Computed values

1. trigonal beryllium zinc sulfide (BeZn3S4) (P3m1), +2% biaxial strain in the (11-20) plane: PBEsol hole effective mass (harmonic mean over directions) 0.488 m_e, energy difference ΔE with respect to the unstrained lattice 6.419 meV/atom, average in-plane normal stress (+ tensile, − compressive) 3.013 GPa
2. monoclinic scandium indium nitride (Sc3InN4) (C2/m), +1.6% biaxial strain in the (100) plane, other dimensions held: PBE hole effective mass (harmonic mean over directions) 0.573 m_e, energy difference ΔE with respect to the unstrained lattice 8.405 meV/atom, average in-plane normal stress (+ tensile, − compressive) 7.105 GPa